First-principles data

[r²SCAN+U] Cs2LiTiF6 [C2/m]: volume per atom = 17.5 Å^3/atom
[r2SCAN] SrAgAuAl2 [Imm2]: formation enthalpy = -0.43 eV per atom
[r²SCAN+rVV10 shifted to the HSE06 gap] triclinic C8H22N8NiO10 [P-1, no. 2]: E_onset (direct absorption, α = 1/μm) = 6.90 eV, calculated E_onset − E_g = 0.83 eV, E_onset (direct absorption, α = 10/μm) = 7.36 eV, absorption coefficient at 589 nm from direct transitions = 0.00 per μm, ideal solar cell efficiency for a 0.5 μm thick absorber with direct absorption only = 0.0 %
[r2SCAN] monoclinic K3LiO4Si [P21/c, no. 14]: number of 3p electrons per potassium atom in filled states = 5.9, normalized first moment of the occupied K 3p projected density of states about the VBM = -12.27 eV, number of 3p electrons per silicon atom in filled states = 0.9, normalized first moment of the occupied Si 3p projected density of states about the VBM = -3.08 eV, number of 2p electrons per oxygen atom in filled states = 5.3, normalized first moment of the occupied O 2p projected density of states about the VBM = -1.56 eV